At the HSE06 level, the neutral point defect v_Au (next to 6 Ag and 6 Au) in trigonal intermetallic Au2Ag7InSn2 [#156] (vs. pure elements, 48 atoms/cell) (remark: doubtful: it includes the strain energy of another functional's geometry) shows a formation energy of 0.71 eV.
According to GAM, the neutral point defect Pt_Ti (10-fold site) in rhombohedral titanium platinum nickel silicide Ti2PtNiSi2 [#160] (vs. pure elements, 24 atoms/cell) has a formation energy of 2.72 eV.
At the PBEsol level, the neutral point defect v_Si in monoclinic Cu2In2SiS6 [#9] (simulation box of 44 atoms) shows a theoretical widest gap near the Fermi level of 0.481 eV and a theoretical gap between filled and empty levels of 0.000 eV.
At the r2SCAN+rVV10+SOC level, V substituting for Nb (16-fold site) in Nb [P63/mmc] (1 in 36) shows a density of states within about 0.4 eV of the Fermi level of 0.819 states/eV per atom.
According to PBEsol, the neutral point defect v_Tl (site 1 of 2) in tetragonal Tl6SI4 [#128] (simulation box of 44 atoms) (remark: doubtful) has a net spin moment of the cell of 0.499 μB and a largest spin moment on one atom of 0.101 μB.
According to r2SCAN, the point defect Zn_As in orthorhombic strontium bismuth arsenide Sr5BiAs2 [#69] (substituted fraction x = 1/8) has a substitution energy of 3.57 eV.
At the HSE06 level, rhombohedral intermetallic TaRu3 [#166] shows a theoretical band gap of 0.00 eV.
According to mBEEF, the (1 0 0) surface plane of tetragonal intermetallic BaPd2InAl [#129] (6.8 Å thick film) has a theoretical band gap of 0.00 eV.